Calculated properties

Task: estimate the PBE0-D3(BJ) result for gaseous AuI.
Answer: d(Au-I), centre to ligand 2.487 Å, q(Au) of the central atom, IAO 0.27 e and Bader charge of the central Au atom 0.11 e